First-principles data

In₄S₅ (space group I4/m)
functional: r2SCAN meta-GGA
net magnetization: 0.0 μB/atom

MgAl3ZrN5 (space group R3m)
functional: r2SCAN meta-GGA
shear modulus G: 116 GPa
Young's modulus of elasticity: 290 GPa